formula  system  functional  result
the gas-phase oxidative addition RhCl(CO) + SiHCl3 → RhH(SiCl3)Cl(CO)  -  ωB97X-D3(BJ)  distance in the product between the formerly bonded Si and H atoms 2.53 Å; Mayer bond order of the broken Si-H bond in the product 0.06; Rh–Si internuclear separation for the product's new bond 2.24 Å; Mayer bond order of the new Rh-Si bond in the product 1.08; Rh–H internuclear separation for the product's new bond 1.51 Å; Mayer bond order of the new Rh-H bond in the product 0.92
third intermediate in the aqueous oxidation of the Si-H bond of SiH(NH2)2-H (a cluster model of hydrogen-rich nitride or polysilazane) by H2O2  3 further explicit waters, etchant at 1 mol/L, multistep oxidation; at this point: adduct  B3LYP-D4/C-PCM  Si–H_LG distance (LG: leaving group) 1.494 Å
second intermediate in the aqueous cleavage of the Si-H bond of SiH2(GeH3)-H (a cluster model of SiGe) by OH⁻ with N(CH3)4⁺  3 further explicit waters, etchant at 1 mol/L, its parts already together, associative path; at this point: with the bond broken and a new group on the center  B3LYP-D4/C-PCM  Si–H_LG distance (LG: leaving group) 3.466 Å; new-bond length d(Si–O) 1.646 Å; ∠(new bond, bond to LG) 37 °
intermediate in the aqueous cleavage of the Si-H bond of Si(SiH3)(OH)2-H (a cluster model of silicon) by water (helped by NH3)  3 further explicit waters, etchant at 1 mol/L, associative path; at this point: adduct  B3LYP-D4/C-PCM  Si–H_LG distance (LG: leaving group) 1.497 Å
the first intermediate in the aqueous cleavage of the Si-H bond of Si(OH)3-H by acid hydrolysis with H3O⁺  3 further explicit waters, etchant at 1 mol/L, associative path; at this point: adduct  B3LYP-D4/C-PCM  Si–H_LG distance (LG: leaving group) 1.464 Å
first transition state in the aqueous cleavage of the Si-H bond of SiH2(OH)-H by HF2⁻  3 further explicit waters, etchant at 1 mol/L, associative path; at this point: Si-F forms  B3LYP-D4/C-PCM  Si–H_LG distance (LG: leaving group) 1.482 Å; imaginary frequency magnitude 31 cm-1; Si-F distance (forming bond) 2.235 Å; forming bond–leaving group bond angle 79 °
first transition state in the aqueous oxidation of the Si-H bond of SiH(GeH3)2-H (a cluster model of SiGe) by H2O2 with NH3  3 further explicit waters, etchant at 1 mol/L, its parts already together, multistep oxidation; at this point: Si-O forms and H transfer  B3LYP-D4/C-PCM  Si–H_LG distance (LG: leaving group) 1.483 Å; imaginary frequency magnitude 95 cm-1; Si-O distance (forming bond) 2.287 Å; forming bond–leaving group bond angle 80 °
the intermediate in the aqueous oxidation of the Si-H bond of Si(OH)-H on an edge of a ten-atom cage cut from silicon and capped with H, as on a (100) face (a cluster model of silicon) by H2O2 with HF  3 further explicit waters, etchant at 1 mol/L, its parts already together, multistep oxidation; at this point: adduct  B3LYP-D4/C-PCM  Si–H_LG distance (LG: leaving group) 1.489 Å
reactant complex of the gas-phase oxidative addition NbCp(CO)3 + SiH2Cl2 → NbH(SiHCl2)Cp(CO)3  singlet  ωB97X-D3(BJ)  Si–H separation for the bond that undergoes scission in the reaction 1.47 Å; Si-H Mayer bond order (bond broken by the reaction) 0.95; d(Nb–Si) for the bond formed by the reaction 3.90 Å; Mayer bond index of the Nb-Si bond that the reaction creates 0.00; d(Nb–H) for the bond formed by the reaction 4.11 Å; Mayer bond index of the Nb-H bond that the reaction creates 0.00
second transition state in the aqueous cleavage of the Si-H bond of SiF3-H by OH⁻ with N(CH3)4⁺  3 further explicit waters, etchant at 1 mol/L, its parts already together, associative path; at this point: Si-O forms  B3LYP-D4/C-PCM  Si–H_LG distance (LG: leaving group) 1.492 Å; imaginary frequency magnitude 52 cm-1; Si-O distance (forming bond) 2.976 Å; forming bond–leaving group bond angle 77 °
intermediate in the aqueous cleavage of the Si-H bond of Si(GeH3)3-H (a cluster model of SiGe) by water (helped by NH3)  3 further explicit waters, etchant at 1 mol/L, associative path; at this point: adduct  B3LYP-D4/C-PCM  Si–H_LG distance (LG: leaving group) 1.492 Å; new-bond length d(Si–O) 1.848 Å; ∠(new bond, bond to LG) 92 °
first transition state in the aqueous oxidation of the Si-H bond of SiH2(GeH3)-H (a cluster model of SiGe) by H2O2 with F⁻  3 further explicit waters, etchant at 1 mol/L, its parts already together, multistep oxidation; at this point: Si-O forms and 2 H transfers  B3LYP-D4/C-PCM  Si–H_LG distance (LG: leaving group) 1.527 Å; imaginary frequency magnitude 179 cm-1; Si-O distance (forming bond) 2.270 Å; forming bond–leaving group bond angle 179 °
gas-phase insertion pathway from SiH$_{3}$N(CH$_{3}$)$_{2}$ + GeH$_{2}$ to CH$_{3}$N(CH$_{3}$)SiH$_{2}$GeH$_{3}$  -  ωB97X-D3(BJ)  first reactant's reacting Si–H bond length 1.49 Å; Si–H Mayer bond order in the first reactant (reacting bond) 0.95; first reactant's Hirshfeld charge on silicon 0.34 e
the third transition state in the aqueous cleavage of the Si-H bond of SiH(NH2)2-H (a cluster model of hydrogen-rich nitride or polysilazane) by water  3 further explicit waters, in pure water, associative path; at this point: 2 H transfers  B3LYP-D4/C-PCM  Si–H_LG distance (LG: leaving group) 1.486 Å; imaginary frequency magnitude 1081 cm-1
second transition state in the aqueous cleavage of the Si-H bond of Si(OH)3-H by HF2⁻ with NH4⁺  3 further explicit waters, etchant at 1 mol/L, its parts already together, associative path; at this point: Si-H breaks and H transfer  B3LYP-D4/C-PCM  Si–H_LG distance (LG: leaving group) 1.783 Å; imaginary frequency magnitude 540 cm-1
first transition state in the aqueous oxidation of the Si-H bond of SiH(SiH3)2-H (a cluster model of silicon) by HO2⁻  4 further explicit waters, etchant at 1 mol/L, multistep oxidation; at this point: Si-O forms  B3LYP-D4/C-PCM  Si–H_LG distance (LG: leaving group) 1.486 Å; imaginary frequency magnitude 73 cm-1; Si-O distance (forming bond) 2.261 Å; forming bond–leaving group bond angle 81 °